Computed values

Within HSE06, Al on Ga's site next to Ca on Ga's site in beta-Ga2O3 [C2/m] (charge +1, spin 1, on the Ga site with 6 O at a mean 2.00 Å and the Ga site with 6 O at a mean 2.00 Å, about C1 symmetry, nucleus: Ca with 6 O at 2.12 to 2.31 Å, part of the defect, 2.31 Å from the atom with the most spin) (remark: the isotropic part lacks core polarization) is found to have an isotropic ⁴³Ca hyperfine coupling a of 2.61 MHz and an anisotropic ⁴³Ca hyperfine constant b (A∥ = a + 2b) of -0.22 MHz.

Gallium-site germanium next to gallium-site calcium (GeGa–CaGa) in wurtzite GaN [P6₃mc, #186] (charge +1, spin 1/2, about C1 symmetry, nucleus: Ca with 4 N at 2.19 to 2.27 Å, part of the defect, 2.25 Å from the atom with the most spin) was studied in HSE06 (remark: the isotropic part lacks core polarization), where its isotropic ⁴³Ca hyperfine coupling a equals -15.5 MHz and its anisotropic ⁴³Ca hyperfine constant b (A∥ = a + 2b) equals -7.05 MHz.